harmonic transition-state theory on optB88-vdW//rev-vdW-DF2 gives the reaction MoCp(CO)2(NO)* + H* → Mo(CO)2(NO)* + CpH* on Mo(110) precovered with 4.6 H per nm² (simulation cell of 1.75 nm² in the surface plane) (remark: the same calculation in rev-vdW-DF2 missed its lab check on clean surfaces' barriers; the barrier may be too high, as the path starts above the reactants' lowest state; the path may rise further; only an estimate, as no saddle converged; may be too fast, as any rise to the separated fragments isn't counted; further bonds break past the saddle) a log10 of the site-normalized forward rate constant in s⁻¹ at unit coverages, 200 °C of -19.8, a log10 of the site-normalized forward rate constant in s⁻¹ at unit coverages, 300 °C of -13.6 and a log10 of the site-normalized forward rate constant in s⁻¹ at unit coverages, 400 °C of -9.2.
harmonic transition-state theory on rev-vdW-DF2 predicts that the reaction Ru(cymene)(chd)* → Ru(cyclo[C(C(CH3)2)CHCHC(CH3)CHCH])(chd)* + H* on Ru(10-11) (chd: 1,3-cyclohexadiene, cymene: p-cymene) (remark: this method missed its lab check on barriers) has a decadic logarithm of the forward rate coefficient in s⁻¹ at 200 °C of 11.0, a decadic logarithm of the forward rate coefficient in s⁻¹ at 300 °C of 11.4, a decadic logarithm of the forward rate coefficient in s⁻¹ at 400 °C of 11.6, a log10 of the backward rate constant in site⁻¹ s⁻¹ at 300 °C and unit coverages of -16.4 and a log₁₀ of the surface reaction probability per collision from the gas phase at 300 °C of 0.0.
harmonic transition-state theory on RPBE//rev-vdW-DF2 gives the elementary step cyclo[C(CHC)CHCHCHCH]* + O* -> cyclo[C(CHC)CCHCHCH]* + OH* on the Ir(111) surface (remark: the barrier may be too low, as DFT didn't follow the whole path) a log10 of the site-normalized forward rate constant in s⁻¹ at unit coverages, 200 °C of -2.1, a log10 of the site-normalized forward rate constant in s⁻¹ at unit coverages, 300 °C of 0.6, a log10 of the site-normalized forward rate constant in s⁻¹ at unit coverages, 400 °C of 2.4 and a log10 of the backward rate constant in site⁻¹ s⁻¹ at 300 °C and unit coverages of 7.0.
harmonic transition-state theory on optB88-vdW//rev-vdW-DF2 predicts that the elementary step CHCHCHCHCHC* + O* → CCHCHCHCHC* + OH* on Rh(111) (remark: the same calculation in rev-vdW-DF2 missed its lab check on barriers) has a log10 of the site-normalized forward rate constant in s⁻¹ at unit coverages, 200 °C of -0.2, a log10 of the site-normalized forward rate constant in s⁻¹ at unit coverages, 300 °C of 2.2, a log10 of the site-normalized forward rate constant in s⁻¹ at unit coverages, 400 °C of 3.9 and a log10 of the backward rate constant in site⁻¹ s⁻¹ at 300 °C and unit coverages of 2.6.